Simulation summary

| Crystal | Symmetry | Functional | Result |
|---|---|---|---|
| Al2GeO5 | Cmcm | r²SCAN | cell volume per atom 9.8 Å³/atom |
| Tl3TaS2 | P-6m2 | r2SCAN+rVV10 | bulk elastic modulus 53 GPa |
| Ti3VMoC5 | R3m | r²SCAN | modulus of elasticity in shear 215 GPa; Young's modulus 518 GPa |
| ZnSc8Hf6N15 | No. 12 | PBEsol | net spin moment 0.00 μB per atom |
| ScZrN2 | No. 166 | r²SCAN | net spin moment 0.00 μB per atom |
| Ba2IrH5 | P4/nmm | HSE06 | computed bandgap 0.79 eV |
| BaPtSi3 | No. 107 | r²SCAN | net spin moment 0.00 μB per atom |
| KGeNbO5 | No. 62 | HSE06 | computed smallest valence-to-conduction band separation at the same k-point 5.53 eV; computed SOC-corrected band gap 5.23 eV |